DFT results

Measurements on MoN (δ, hexagonal) find a bulk modulus of 345 GPa.
Q: What does PET-OMAD-S (machine-learned potential) give for WC-type MoN [P-6m2]?
A: The B0 is 327 GPa.

Task: estimate the PET-OMat-S (machine-learned potential) result for Mn7FeNi8 [Fmmm].
Answer: B0 159 GPa

Q: What does DFT (PBEsol) give for the Ag-Cu compound AgCu [P4/mmm]?
A: The B0 is 142 GPa.

Task: estimate the SevenNet-l3i5 (machine-learned potential) result for NbSiC2 [P-4m2].
Answer: B0 183 GPa

Task: estimate the MACE-MPA-0 (machine-learned potential) result for MgPbO3 [Pm-3m].
Answer: B0 127 GPa

Task: estimate the DFT (PBE) result for the tin silicide SnSi5 [P3m1].
Answer: B0 74 GPa

Task: estimate the PET-OMAD-S (machine-learned potential) result for Al2PAs [R3m].
Answer: B0 76 GPa

Q: What does MACE-MPA-0 (machine-learned potential) give for Zn5S3SeTe [R3m]?
A: The B0 is 57 GPa.